First-principles data

| Crystal | Method | Remark | Formation energy of the neutral defect relative to bulk hcp Lu and bulk bcc W [eV] |
|---|---|---|---|
| Lu on W's site in free-standing monolayer 2H-WS2 | hybrid DFT (HSE06) | not checked against measurements | 0.96 |